Compound  Symmetry  System  Method  Remark  Energy of formation [eV]
BiSO  I4/mmm  neutral vacancy on the S sublattice, 30-atom cell, from the pure elements  LDA  doubtful: it includes the strain energy of another functional's geometry  1.1